hexagonal MoNiP2 [P63/mmc, No. 194] was studied in r2SCAN, where its resistivity ρ at 300 K equals 22.0 μΩ-cm.

CaMg2Au [Cmcm] was studied in r2SCAN, where its resistivity ρ at 300 K equals 13.0 μΩ-cm.

tetradymite-type Hf2PTe2 [R-3m, No. 166] was studied in PBEsol + spin-orbit coupling, where its resistivity ρ at 300 K equals 38.0 μΩ-cm.

Within r2SCAN, CaRhIn [Pnma] is found to have a resistivity ρ at 300 K of 19.0 μΩ-cm.

Within r2SCAN, CaMg2Au4 [I4/mmm] is found to have a resistivity ρ at 300 K of 11.0 μΩ-cm.

tetragonal Sc2Rh5SiB2 [P4/mbm, No. 127] was studied in r2SCAN, where its resistivity ρ at 300 K equals 27.0 μΩ-cm.

Within r2SCAN, CrP2 [C2/m] is found to have a resistivity ρ at 300 K of 46.0 μΩ-cm.

orthorhombic BaPt2Ga4 [Immm, No. 71] was studied in r2SCAN, where its resistivity ρ at 300 K equals 17.0 μΩ-cm.

Within r2SCAN, SrRh4As12 [Im-3] is found to have a resistivity ρ at 300 K of 150.0 μΩ-cm.

orthorhombic NbRu6Al5 [Immm, No. 71] was studied in r2SCAN, where its resistivity ρ at 300 K equals 19.0 μΩ-cm.

monoclinic MnFe2 [C2/m, No. 12] was studied in PBEsol, where its resistivity ρ at 300 K equals 85.0 μΩ-cm.

HfZrC2 [P4/mmm] was studied in r2SCAN, where its resistivity ρ at 300 K equals 16.0 μΩ-cm.

MoB-type WB was studied in r2SCAN, where its resistivity ρ at 300 K equals 15.0 μΩ-cm. Experiment gives WB (β, Cmcm) a resistivity of 86 μΩ cm.

orthorhombic Hf3C2N [Immm, No. 71] was studied in PBEsol + spin-orbit coupling, where its resistivity ρ at 300 K equals 11.0 μΩ-cm.

Within PBEsol, orthorhombic Mn2GaAl [Pmmm, No. 47] is found to have a resistivity ρ at 300 K of 16.0 μΩ-cm.

orthorhombic Nb [Cccm, No. 66] was studied in r2SCAN, where its resistivity ρ at 300 K equals 37.0 μΩ-cm. As measured, Nb (bcc, Im-3m) has a resistivity of 14.6 μΩ cm.